{"compound": "ScPd₆Bi", "space_group": "P4/mmm, no. 123", "method": "r²SCAN", "ratio of absorption cross-section to particle volume for a small sphere suspended in water at wavelengths of 400 to 700 nm [μm²/μm³]": 11, "ratio of absorption cross-section to particle volume for a small sphere suspended in water at wavelengths of 700 to 1350 nm [μm²/μm³]": 3.8}
{"compound": "TiAl₅", "space_group": "P6₃22, no. 182", "method": "r²SCAN", "ratio of absorption cross-section to particle volume for a small sphere suspended in water at wavelengths of 400 to 700 nm [μm²/μm³]": 9.6, "ratio of absorption cross-section to particle volume for a small sphere suspended in water at wavelengths of 700 to 1350 nm [μm²/μm³]": 3.4}
{"compound": "Pt₂ZnIn", "space_group": "I4/mmm, no. 139", "method": "r²SCAN", "ratio of absorption cross-section to particle volume for a small sphere suspended in water at wavelengths of 400 to 700 nm [μm²/μm³]": 19, "ratio of absorption cross-section to particle volume for a small sphere suspended in water at wavelengths of 700 to 1350 nm [μm²/μm³]": 6.2}
{"compound": "Mn₂Pt₂O₇", "space_group": "Fd3̄m, no. 227", "method": "r2SCAN+U", "ratio of absorption cross-section to particle volume for a small sphere suspended in water at wavelengths of 400 to 700 nm [μm²/μm³]": 6.9, "ratio of absorption cross-section to particle volume for a small sphere suspended in water at wavelengths of 700 to 1350 nm [μm²/μm³]": 12}
{"compound": "ThReBr", "space_group": "P3̄m1, no. 164", "method": "r2SCAN+rVV10", "ratio of absorption cross-section to particle volume for a small sphere suspended in water at wavelengths of 400 to 700 nm [μm²/μm³]": 11, "ratio of absorption cross-section to particle volume for a small sphere suspended in water at wavelengths of 700 to 1350 nm [μm²/μm³]": 5.6}
{"compound": "Zr₂Nb₃Ru", "space_group": "P6₃/mmc, no. 194", "method": "r²SCAN", "ratio of absorption cross-section to particle volume for a small sphere suspended in water at wavelengths of 400 to 700 nm [μm²/μm³]": 12, "ratio of absorption cross-section to particle volume for a small sphere suspended in water at wavelengths of 700 to 1350 nm [μm²/μm³]": 3.1}
{"compound": "Ti4InAlN2", "space_group": "P-6m2", "method": "r²SCAN", "ratio of absorption cross-section to particle volume for a small sphere suspended in water at wavelengths of 400 to 700 nm [μm²/μm³]": 14, "ratio of absorption cross-section to particle volume for a small sphere suspended in water at wavelengths of 700 to 1350 nm [μm²/μm³]": 5.5}
{"compound": "Ba₂PdAg₃Sb₄", "space_group": "P4̄m2, no. 115", "method": "r2SCAN+rVV10", "ratio of absorption cross-section to particle volume for a small sphere suspended in water at wavelengths of 400 to 700 nm [μm²/μm³]": 19, "ratio of absorption cross-section to particle volume for a small sphere suspended in water at wavelengths of 700 to 1350 nm [μm²/μm³]": 11}
{"compound": "ScIrPtGa", "space_group": "Pmmm, no. 47", "method": "r²SCAN", "ratio of absorption cross-section to particle volume for a small sphere suspended in water at wavelengths of 400 to 700 nm [μm²/μm³]": 14, "ratio of absorption cross-section to particle volume for a small sphere suspended in water at wavelengths of 700 to 1350 nm [μm²/μm³]": 5.5}
{"compound": "LaMg₃Pd₂", "space_group": "P6/mmm, no. 191", "method": "r²SCAN", "ratio of absorption cross-section to particle volume for a small sphere suspended in water at wavelengths of 400 to 700 nm [μm²/μm³]": 28, "ratio of absorption cross-section to particle volume for a small sphere suspended in water at wavelengths of 700 to 1350 nm [μm²/μm³]": 4.2}
{"compound": "Rh₂ZrAl", "space_group": "I4/mmm, no. 139", "method": "r²SCAN", "ratio of absorption cross-section to particle volume for a small sphere suspended in water at wavelengths of 400 to 700 nm [μm²/μm³]": 13, "ratio of absorption cross-section to particle volume for a small sphere suspended in water at wavelengths of 700 to 1350 nm [μm²/μm³]": 4.6}
{"compound": "Ni5Pd4", "space_group": "I4/mmm", "method": "r²SCAN", "ratio of absorption cross-section to particle volume for a small sphere suspended in water at wavelengths of 400 to 700 nm [μm²/μm³]": 17, "ratio of absorption cross-section to particle volume for a small sphere suspended in water at wavelengths of 700 to 1350 nm [μm²/μm³]": 3.1}
{"compound": "Dy₄Ni₂InGe₄", "space_group": "C2/m, no. 12", "method": "r²SCAN", "ratio of absorption cross-section to particle volume for a small sphere suspended in water at wavelengths of 400 to 700 nm [μm²/μm³]": 13, "ratio of absorption cross-section to particle volume for a small sphere suspended in water at wavelengths of 700 to 1350 nm [μm²/μm³]": 4.9}
{"compound": "DyZn₂", "space_group": "Imma, no. 74", "method": "r²SCAN", "ratio of absorption cross-section to particle volume for a small sphere suspended in water at wavelengths of 400 to 700 nm [μm²/μm³]": 24, "ratio of absorption cross-section to particle volume for a small sphere suspended in water at wavelengths of 700 to 1350 nm [μm²/μm³]": 5.8}
{"compound": "Zr5Ga", "space_group": "P-62m", "method": "r²SCAN", "ratio of absorption cross-section to particle volume for a small sphere suspended in water at wavelengths of 400 to 700 nm [μm²/μm³]": 13, "ratio of absorption cross-section to particle volume for a small sphere suspended in water at wavelengths of 700 to 1350 nm [μm²/μm³]": 3.5}
{"compound": "GdNi₇O₁₂", "space_group": "Im3̄, no. 204", "method": "r2SCAN+U", "ratio of absorption cross-section to particle volume for a small sphere suspended in water at wavelengths of 400 to 700 nm [μm²/μm³]": 22, "ratio of absorption cross-section to particle volume for a small sphere suspended in water at wavelengths of 700 to 1350 nm [μm²/μm³]": 13}
{"compound": "Ba₃Zn₄Ga₄", "space_group": "Immm, no. 71", "method": "r²SCAN", "ratio of absorption cross-section to particle volume for a small sphere suspended in water at wavelengths of 400 to 700 nm [μm²/μm³]": 21, "ratio of absorption cross-section to particle volume for a small sphere suspended in water at wavelengths of 700 to 1350 nm [μm²/μm³]": 6.9}
{"compound": "BaSn₄", "space_group": "I4/mmm, no. 139", "method": "r²SCAN", "ratio of absorption cross-section to particle volume for a small sphere suspended in water at wavelengths of 400 to 700 nm [μm²/μm³]": 12, "ratio of absorption cross-section to particle volume for a small sphere suspended in water at wavelengths of 700 to 1350 nm [μm²/μm³]": 3.9}
{"compound": "La3PdPt2In3", "space_group": "P-62m", "method": "r²SCAN", "ratio of absorption cross-section to particle volume for a small sphere suspended in water at wavelengths of 400 to 700 nm [μm²/μm³]": 18, "ratio of absorption cross-section to particle volume for a small sphere suspended in water at wavelengths of 700 to 1350 nm [μm²/μm³]": 5.4}
{"compound": "Ag₄Sn₂Te₅", "space_group": "R3̄m, no. 166", "method": "r2SCAN+rVV10", "ratio of absorption cross-section to particle volume for a small sphere suspended in water at wavelengths of 400 to 700 nm [μm²/μm³]": 12, "ratio of absorption cross-section to particle volume for a small sphere suspended in water at wavelengths of 700 to 1350 nm [μm²/μm³]": 5.4}
{"compound": "SrSbAs", "space_group": "P2₁/m, no. 11", "method": "r2SCAN+rVV10", "ratio of absorption cross-section to particle volume for a small sphere suspended in water at wavelengths of 400 to 700 nm [μm²/μm³]": 19, "ratio of absorption cross-section to particle volume for a small sphere suspended in water at wavelengths of 700 to 1350 nm [μm²/μm³]": 5.1}
{"compound": "Nb₂InC", "space_group": "R3̄m, no. 166", "method": "r²SCAN", "ratio of absorption cross-section to particle volume for a small sphere suspended in water at wavelengths of 400 to 700 nm [μm²/μm³]": 11, "ratio of absorption cross-section to particle volume for a small sphere suspended in water at wavelengths of 700 to 1350 nm [μm²/μm³]": 6.7}
{"compound": "HfIr₄Sn₆", "space_group": "I4̄2m, no. 121", "method": "r²SCAN", "ratio of absorption cross-section to particle volume for a small sphere suspended in water at wavelengths of 400 to 700 nm [μm²/μm³]": 9.3, "ratio of absorption cross-section to particle volume for a small sphere suspended in water at wavelengths of 700 to 1350 nm [μm²/μm³]": 6.4}
{"compound": "NbCuGeSi", "space_group": "P4/nmm", "method": "r²SCAN", "ratio of absorption cross-section to particle volume for a small sphere suspended in water at wavelengths of 400 to 700 nm [μm²/μm³]": 9.4, "ratio of absorption cross-section to particle volume for a small sphere suspended in water at wavelengths of 700 to 1350 nm [μm²/μm³]": 3.1}